| Crystal | System | Functional | Remark | C_Q(¹⁷O) [MHz] |
|---|---|---|---|---|
| InGaZnO<sub>4</sub> quenched into the amorphous state at 3 K ps⁻¹ | O atom (bonded to 2 In, 1 Ga and 1 Zn; 3.08 Å from the defect) at an O vacancy holding two H (charge 0; as two H on metals; the missing O was bonded to 1 In, 1 Ga and 2 Zn; nearest metals Ga at 1.9 Å, Zn at 2.2 Å, In at 2.4 Å, Zn at 2.5 Å and Ga at 3.5 Å) | HSE06 on r²SCAN geometries | such values missed their lab check; a learned potential made the glass | -2.51 |